With MS2, we obtain for In2Ga2AlP5 (C2) (atomic ordering with C2 symmetry) a mean electron mass of 0.22 electron masses.
With GGA-PBEsol, we obtain for NaLaMo2O8 (I-4) (at 4 GPa) a volume of 12.9 Å³ per atom.
With HSE, we obtain for CSi5N8 (F-43m) a calculated smallest direct gap of 3.355 eV.
Calculations on W3MoS8 (Imm2) (-1% (010) biaxial strain) with PBE+D3(BJ) yield a volume of 17.1 Å³ per atom.
With GGA-PBEsol, we obtain for ZnI2O6 (P21) a volume of 14.2 Å³ per atom.
Calculations on ErNi4Ge12 (Im-3) with GGA-PBE yield a volume of 17.3 Å³ per atom.
With GGA-PBEsol, we obtain for zinc-blende BP (F-43m) (-1.5% uniaxial strain along [111]) an energy relative to the unstrained cell of 3.436 meV/atom and a uniaxial stress, positive in tension of -6.355 GPa.
Calculations on an isolated sheet of SbI3 (antimony triiodide) (-1.6% in-plane biaxial strain) with r²SCAN yield an electron affinity of 3.81 eV.